crystal & system & method & remark & energy required for desorption of the etch product [eV] \\
\hline
(11$\bar{2}$0) surface of α-AlF$_3$ & reaction Al(HCOO)3* → Al vacancy + Al(HCOO)3(g) at a top Al atom (originally bonded to 5 F), cell area 1.39 nm² & HSE06-D3(BJ)//r2SCAN+rVV10 & not checked against measurements; a state may be metastable & 5.77 \\